Calculated properties

Q: What does r²SCAN give for CaMg30ZnO32 (No. 123)?
A: The field gradient Vzz (Ca) is 0.46 ×10²¹ V/m², the field gradient's asymmetry (Ca) is 0.00, the quadrupole coupling size (Ca) is 0.457 MHz, the highest NQR line (Ca) is 0.098 MHz, the field gradient Vzz (Zn) is -5.83 ×10²¹ V/m² and the field gradient's asymmetry (Zn) is 0.00.

Task: estimate the r²SCAN result for La6N2Se3S (No. 12).
Answer: plasma frequency 2.93 eV, rms Fermi velocity 4.42 ×10⁵ m/s, resistivity times mean free path 26.3 ×10⁻¹⁶ Ω m², lowest plasma frequency 2.18 eV, highest plasma frequency 3.28 eV and resistivity times mean free path along best axis 21.2 ×10⁻¹⁶ Ω m²

Task: estimate the r²SCAN result for TaNb12Bi3 (No. 47).
Answer: reflectance (450 nm) 57 %, reflectance (550 nm) 57 %, reflectance (633 nm) 59 % and reflectance (650 nm) 59 %

Task: estimate the r²SCAN result for Pt8Si2B (No. 12).
Answer: states at Fermi level with spin-orbit coupling 0.33 per eV per atom and cohesive energy with spin-orbit coupling 5.58 eV/atom